Computed values

* Tc2MnCaO6 [P42/nmc, #137]: r²SCAN+U modulus of rigidity (G) 86 GPa, Young's modulus E 226 GPa
* Cd3Cu2O5 [C2/c, #15]: r²SCAN+U (remark: the magnetic order is undecided) magnetic moment 0.20 μB/atom
* Nb7Ta8CrS8 [P4mm, #99]: r²SCAN+rVV10 calculated bandgap 0.00 eV
* Ta3W [P4/nmm], (103) surface: r2SCAN γ_surf 2.90 J/m2
* TaGd2O5 [P-1, #2]: r2SCAN heat of formation -3.49 eV/atom
* Zr3BN5 [Pbam, #55]: r2SCAN heat of formation -1.61 eV/atom
* Mn4ScC3 [P4/mmm, #123]: r2SCAN modulus of rigidity (G) 87 GPa, Young's modulus E 221 GPa
* AlGe5Bi2 [Pmm2]: r²SCAN+rVV10 calculated density 6.97 g cm⁻³, decomposition energy (negative if stable) 63 meV atom⁻¹, cohesive energy per atom 3.58 eV/atom, D(EF) 0.21 per eV per atom
* La2SbO5 [Pnma, #62]: r²SCAN+rVV10 average volume per atom 15.2 A^3/atom
* PoTeSe [Cmc21, #36]: HSE06 with spin-orbit coupling calculated bandgap 0.32 eV
* Al2Ag3La3 [P21/m, #11]: r2SCAN average volume per atom 25.2 A^3/atom
* Pb4Mn19As10 [P-3m1, #164]: r2SCAN B0 59 GPa